{"compound": "β-silicon carbide", "system": "Ni dopant on a C site, charge state +2, off-site Ni (interstitial–vacancy-like), free-carrier scattering neglected, defect concentration 1×10²⁰ cm⁻³", "method": "HSE06 (partly with r2SCAN force constants) + T-matrix and Boltzmann transport", "remark": "the same calculation in r2SCAN missed its lab check on dopants that give free carriers; the defect's scattering is probably a little low; may not be converged in the phonon mesh; from a small supercell, whose images affect the defect strongly", "phonon thermal conductivity degradation (T = 300 K) [%]": 67, "defect contribution to the thermal resistivity at 300 K [m K/kW]": 3.8}
{"compound": "alpha-Al2O3", "space_group": "R-3c", "system": "Gd on Al's site, neutral, 1e20 defects/cm³, averaged over directions", "method": "r2SCAN + T-matrix and Boltzmann transport", "remark": "this method missed its lab check; may not be converged in the phonon mesh", "phonon thermal conductivity degradation (T = 300 K) [%]": 36, "defect contribution to the thermal resistivity at 300 K [m K/kW]": 14}